| Formula | Space group | System | Functional | Remark | Density of states within about 0.4 eV of the Fermi level [states/eV per atom] |
|---|---|---|---|---|---|
| Ba2Sr2Ca3 | R-3m, no. 166 | - | optB88-vdW | - | 1.385 |
| La5YP2As4 | C2/m, no. 12 | - | HSE06 | - | 0.057 |
| TaMoSe3Te | Pmm2, no. 25 | point defect V_Te[0], 24-atom supercell | HSE06 | doubtful: the cells may differ in a second way, such as a distortion that only some of them made, so their differences needn't come from the stated change | 0.324 |
| Ba5CaMg4 | P4/mmm | - | WC | - | 0.980 |
| Au5Sn | R32 | Na substituting for Sn, 1 in 4 | optB88-vdW | doubtful | 0.324 |
| Mn2IrN | P-6m2 | Co substituting for Mn, 1 in 18 | PBEsol | - | 1.006 |
| rock-salt GaTe | Fm-3m | Au substituting for Ga, 1 in 16 | AM05 | - | 0.379 |
| Sc3Ni2In4 | P-6 | Pb substituting for In (11-fold site), 1 in 12 | optPBE-vdW | - | 0.445 |
| YSc2Zn | P4/mmm, no. 123 | point defect B_i[0], 32-atom supercell | HSE06 | - | 0.844 |
| In2CuCl2Br2 | I4/mmm, no. 139 | - | HSE06 | - | 0.415 |
| Ti2CuSn | P4/mmm | - | HSE12s | - | 0.703 |
| Zr12InAl3 | P4/mmm | - | r2SCAN | - | 0.838 |
| ordered In2.5Ga0.5S4 | I-4, no. 82 | point defect In_i[0], 28-atom supercell | r2SCAN | - | 0.220 |
| Sc4AuZnGa2 | R-3m, no. 166 | - | HSE06 | - | 0.429 |
| La6Rh10Pt2Ga3As9 | C2 | close pair | BEEF-vdW | - | 0.631 |
| fluorite-type PtSn2 | - | point defect Pd_Sn, site fraction 1/16 | r2SCAN | - | 0.352 |